{"formula": "Ba2SbO5", "sg": "No. 62", "xc": "r2SCAN meta-GGA", "ΔH_f [eV per atom]": -2.25}
{"formula": "Nb2MoGa2", "sg": "P4/mbm", "xc": "r2SCAN meta-GGA", "ΔH_f [eV per atom]": -0.34}
{"formula": "BaPdGa6", "sg": "No. 123", "xc": "r2SCAN meta-GGA", "ΔH_f [eV per atom]": -0.50}
{"formula": "Rb4BeH6", "sg": "No. 8", "xc": "r2SCAN meta-GGA", "ΔH_f [eV per atom]": -0.27}
{"formula": "C3H8NaO6P", "sg": "No. 14", "xc": "r2SCAN+rVV10", "ΔH_f [eV per atom]": -1.02}
{"formula": "C10H8N6Se2Zn", "sg": "No. 64", "xc": "r2SCAN+rVV10", "ΔH_f [eV per atom]": 0.04}
{"formula": "Fe3Se4", "sg": "No. 2", "xc": "r2SCAN meta-GGA", "ΔH_f [eV per atom]": -0.31, "experimental value": "Fe3Se4 (C2/m): formation enthalpy = -50.7 kcal/mol (298 K)"}
{"formula": "TiTaWAl", "sg": "No. 99", "xc": "r2SCAN meta-GGA", "ΔH_f [eV per atom]": -0.25}
{"formula": "La2Pt3Al4Si", "sg": "No. 115", "xc": "r2SCAN meta-GGA", "ΔH_f [eV per atom]": -1.05}
{"formula": "Cu5Sn", "sg": "C2", "xc": "r2SCAN meta-GGA", "ΔH_f [eV per atom]": 0.05}
{"formula": "Y4In", "sg": "No. 12", "xc": "r2SCAN meta-GGA", "ΔH_f [eV per atom]": -0.23}
{"formula": "Y3RhPt2AlSn2", "sg": "No. 38", "xc": "r2SCAN meta-GGA", "ΔH_f [eV per atom]": -1.13}
{"formula": "Pd15Sn4Sb", "sg": "No. 123", "xc": "r2SCAN meta-GGA", "ΔH_f [eV per atom]": -0.48}
{"formula": "In6SnBi4", "sg": "No. 187", "xc": "r2SCAN+rVV10", "ΔH_f [eV per atom]": 0.11}
{"formula": "La3Rh2Zn2Si4", "sg": "Immm", "xc": "r2SCAN meta-GGA", "ΔH_f [eV per atom]": -0.89}
{"formula": "KLiMnSe2", "sg": "No. 119", "xc": "r2SCAN meta-GGA", "ΔH_f [eV per atom]": -1.30}